First-principles data

compound & space group & method & CBM effective mass [m₀] \\
\hline
BaAg2SnS3Se & P1 & r²SCAN & 0.30 \\
Cs3AuCl2 & I4/mmm & GGA-PBEsol & 0.43 \\
Zn5Ga2S8 & I-4m2 & r²SCAN & 0.22 \\
HfTh2O3I6 & Cm & HSE06+D3(BJ) & 0.53 \\
MgZn2STeSe & C2 & optB88-vdW & 0.14 \\
ScInN2 & C2/m & LDA & 0.44 \\
MgCuAgSiSe4 & I-4 & HISS & 0.19 \\
MgB2S4 & I4/m & M11-L & 0.64 \\
Pb2MgS2Se & P-3m1 & HSE & 0.27 \\
CaGaAlS4 & P4/nbm & r²SCAN & 0.39 \\
NaHg2GaTe4 & I-42m & r²SCAN & 0.06 \\
BSeF & R3m & r2SCAN+rVV10 & 0.38 \\
Na2MgSiTe4 & I-4 & rMGGAC & 0.58 \\
SrCO3 & R3m & r²SCAN & 0.88 \\
CsZnInBr6 & P312 & LDA & 0.48 \\
Cs2Rb3LiF6 & C2 & r²SCAN & 0.57 \\